With r²SCAN, we obtain for Y2Zn16In in R3m a magnetic moment per atom of 0.00 Bohr magnetons per atom.
With r²SCANh, we obtain for Mg4Hg3CdSi8P16 in I-4 a magnetic moment per atom of 0.00 Bohr magnetons per atom.
Calculations on MgAuCd2 in I4/mmm with r²SCAN yield a magnetic moment per atom of 0.00 Bohr magnetons per atom.
Calculations on Ca(SeH)I in P63mc with r²SCAN+rVV10 yield a magnetic moment per atom of 0.00 Bohr magnetons per atom.
With r²SCAN+rVV10, we obtain for Ta2Pd3Se8 in Pbam a magnetic moment per atom of 0.00 Bohr magnetons per atom.
With HSE, we obtain for La2SnO5 in Pnma a magnetic moment per atom of 0.00 Bohr magnetons per atom.
With r²SCAN0, we obtain for Cs24Pr7YO24 in Cm (remark: 4f moments left out) a magnetic moment per atom of 0.00 Bohr magnetons per atom.
Calculations on BiIn12Sb3O28 in C2/m with HSE yield a magnetic moment per atom of 0.00 Bohr magnetons per atom.
Calculations on Ta4BeAl in I422 with r²SCAN+rVV10 yield a magnetic moment per atom of 0.00 Bohr magnetons per atom.
With r²SCAN+rVV10, we obtain for Y3GaC in Pm-3m a magnetic moment per atom of 0.00 Bohr magnetons per atom.
Calculations on LaLu7Ta8O32 in C2 with r²SCANh yield a magnetic moment per atom of 0.00 Bohr magnetons per atom.
Calculations on alpha-MgH2 in P42/mnm with r²SCAN yield a magnetic moment per atom of 0.00 Bohr magnetons per atom.
Calculations on Ba5Sc6O14 in Cmc21 with PBE0 yield a magnetic moment per atom of 0.00 Bohr magnetons per atom.
Calculations on Ag2SnTe2S in Cmc21 with HSE06+D3 yield a magnetic moment per atom of 0.00 Bohr magnetons per atom.
Calculations on B2 TiCo in Pm-3m with OFR2 yield a magnetic moment per atom of 0.45 Bohr magnetons per atom.
Calculations on La31Ti in Pm-3m with r²SCAN yield a magnetic moment per atom of 0.00 Bohr magnetons per atom.
Calculations on Ba2ZnAs2 in Ibam with r²SCAN+rVV10 yield a magnetic moment per atom of 0.00 Bohr magnetons per atom.
Calculations on Ta2W2O11 in R-3m with r²SCAN+rVV10 yield a magnetic moment per atom of 0.00 Bohr magnetons per atom.
With r²SCAN, we obtain for SrPdSi in P213 a magnetic moment per atom of 0.00 Bohr magnetons per atom.
With GGA-PBEsol, we obtain for Ho3GeSi4 in P-62c (remark: 4f moments left out) a magnetic moment per atom of 0.00 Bohr magnetons per atom.
Calculations on BaPr2PdO5 in P4/mbm with r²SCAN (remark: 4f moments left out) yield a magnetic moment per atom of 0.00 Bohr magnetons per atom.
Calculations on Sb2S3 in Pnma with HSE06+D3 yield a magnetic moment per atom of 0.00 Bohr magnetons per atom.
Calculations on Li2SrSnTe4 in I-42m with r²SCAN+rVV10 yield a magnetic moment per atom of 0.00 Bohr magnetons per atom.
With HSE06+D3, we obtain for Ba2TaN3 in C2/c a magnetic moment per atom of 0.00 Bohr magnetons per atom.
With r²SCAN, we obtain for Ti8CN7 in Fm-3m a magnetic moment per atom of 0.00 Bohr magnetons per atom.
With r²SCAN+rVV10, we obtain for Ag2CdSiTe2Se2 in Fmm2 a magnetic moment per atom of 0.00 Bohr magnetons per atom.
Calculations on TlBiO3 in R3c with r²SCAN yield a magnetic moment per atom of 0.00 Bohr magnetons per atom.
With HSE, we obtain for BaCN2 in I4/mcm a magnetic moment per atom of 0.00 Bohr magnetons per atom.
With r²SCAN, we obtain for Sc4NiIr3 in I4/mmm (remark: the magnetic order is undecided) a magnetic moment per atom of 0.00 Bohr magnetons per atom.
Calculations on Zr2V2FeCo in C2/m with r²SCAN yield a magnetic moment per atom of 0.00 Bohr magnetons per atom.
With HSE, we obtain for YMoB4 in Pbam a magnetic moment per atom of 0.00 Bohr magnetons per atom.
With r²SCAN, we obtain for Cu2MgSiSe3S in Pmn21 a magnetic moment per atom of 0.00 Bohr magnetons per atom.